First-principles data

Task: estimate the DD-PBE0 on HSE06 geometries result for a Mg substitutional on Al neighboring an Y substitutional on Al in corundum (Al₂O₃) (charge +2, spin 3/2, about C1 symmetry, nucleus: Mg with 5 O at 1.89 to 2.41 Å, part of the defect, 2.52 Å from the atom with the most spin).
Answer: magnesium-25 quadrupole coupling constant eQV_zz/h 16.5 MHz and spin density integrated over the atom's Voronoi cell -0.001 electrons

Q: What does DD-PBE0 on HSE06 geometries give for a B substitutional on Si neighboring a Mg substitutional on Si in β-Si₃N₄ (charge -2, spin 1/2, about Cs symmetry, nucleus: Mg with 4 N at 1.93 to 2.00 Å, part of the defect, 2.0 Å from the atom with the most spin)?
A: The magnesium-25 quadrupole coupling constant eQV_zz/h is -6.00 MHz and the spin density integrated over the atom's Voronoi cell is 0.000 electrons.

Q: What does DD-PBE0 on HSE06 geometries give for a vanadium substitutional on Mg in B1 MgO (charge +1, spin 1, about D4h symmetry, nucleus: Mg with 6 O at 2.08 to 2.13 Å, 3.0 Å from the atom with the most spin, mean of 8 alike)?
A: The magnesium-25 quadrupole coupling constant eQV_zz/h is 0.87 MHz and the spin density integrated over the atom's Voronoi cell is 0.001 electrons.

Q: What does HSE06 hybrid DFT give for a Mg substitutional on Hf neighboring a Mg substitutional on Hf in polar orthorhombic HfO₂ (Pca2₁, no. 29) (charge -1, spin 1/2, about C1 symmetry, nucleus: Mg with 7 O at 1.95 to 2.35 Å, part of the defect, 2.06 Å from the atom with the most spin) (remark: this charge is never the stable one; the electron may be partly the host's own; the sign means little, as η is near 1)?
A: The magnesium-25 quadrupole coupling constant eQV_zz/h is 5.87 MHz and the nuclear quadrupole coupling asymmetry η is 0.99.